Within DFT (PBEsol), the band of the N-C stretch of CH2 bonded to N and Ru (mixed with the N-C stretch of CH3 bonded to N; one mode per cell) at the reacting site after the step NMe2* → MeN=CH2* + H* (earlier: NMe2 is adsorbed alone) on bare Ru(0001) (1.0 nm² cell) (remark: the product may have lower forms) is found to have an average bond length for the stretching mode of 1.439 Å.